Simulation summary

With GGA-PBEsol, we obtain for O on Se's site next to P on Se's site in 2H-WSe2 (P63/mmc) (2H polytype, at the measured lattice, charge 0, C1 symmetry) an average distance between the defect O atom and 3 neighboring W atoms of 2.061 Å and an average distance between the defect P atom and 3 neighboring W atoms of 2.421 Å.